When CrAg8 (I4/mmm) is calculated with PBEsol+DMFT, the highest long-lived on-site d-electron moment in the paramagnetic (PM) phase is 4.605 Bohr magnetons and the instantaneous d-shell moment (maximum over sites) is 4.651 Bohr magnetons.
We ran DFT (r2SCAN) on BaZrV2O8 (P-3m1) and found that its volume is 16.7 Å^3/atom.